DFT results

Task: estimate the r2SCAN+U result for monoclinic Ca$_{5}$Co$_{2}$Nb$_{4}$O$_{18}$ [Pc].
Answer: nearest-neighbour Nb–O distance 1.88 angstrom, nearest-neighbour Co–O distance 1.91 angstrom and nearest-neighbour Ca–O distance 2.33 angstrom

Q: What does r2SCAN give for NaMnSeS [Pmmn]?
A: The ⟨q$_{Bader}$⟩(Na) is 0.85 e, the ⟨q$_{Bader}$⟩(Mn) is 1.29 e, the ⟨q$_{Bader}$⟩(Se) is -1.05 e and the ⟨q$_{Bader}$⟩(S) is -1.09 e.

Q: What does r2SCAN+U give for monoclinic Cs$_{4}$PuF$_{7}$ [C2/m]?
A: The magnitude of the Pu spin magnetic moment with spin-orbit coupling is 4.20 μB and the net spin moment μ$_{S}$ from a spin-orbit calculation is 4.86 μB per formula unit.

Q: What does r2SCAN+rVV10 give for monoclinic Rb$_{3}$Ho$_{2}$YS$_{6}$ [C2/m]?
A: The electron band mass is 0.54 m0.

Q: What does r2SCAN give for tetragonal CaAg$_{2}$PuS$_{4}$ [I-4m2]?
A: The Ag 4d electron count per atom (filled states) is 9.8, the centre of gravity of the occupied Ag 4d states with respect to the Fermi energy is -3.65 eV, the Pu 6d electron count per atom (filled states) is 2.3, the Pu 5f electron count per atom (filled states) is 5.2, the centre of gravity of the occupied Pu 5f states with respect to the Fermi energy is -1.63 eV and the S 3p electron count per atom (filled states) is 4.8.

Task: estimate the r2SCAN result for rhombohedral Y$_{8}$NSe$_{4}$S$_{3}$ [R-3m].
Answer: R(450 nm) 19 %, R(550 nm) 51 %, R(633 nm) 61 % and R(650 nm) 62 %

Task: estimate the HSE06 result for triclinic RbMnCl$_{3}$·2H$_{2}$O [P-1].
Answer: calculated minimum vertical gap between the valence and conduction bands 5.33 eV

Task: estimate the r2SCAN result for tetragonal Zr$_{2}$IrGa$_{2}$ [P4/mbm].
Answer: average volume per atom 18 Å³ per atom